Computed values

When Ta$_2$NbMo$_3$ (R$\bar{3}$m, #166) is calculated with r2SCAN meta-GGA, the resistivity from phonons at 300 K (in the basal plane) is 27.42 μΩ cm, the resistivity from phonons at 300 K (along c) is 33.85 μΩ cm, the electron-phonon coupling constant λ is 0.504 and the electrons' mean free path at 300 K is 4.632 nm. When Sn$_2$O$_3$ (C2/m, #12) (-1% biaxial strain parallel to (001)) is calculated with r2SCAN+D3(BJ) (remark: without LO-TO splitting), the highest zone-center phonon is 690 cm-1.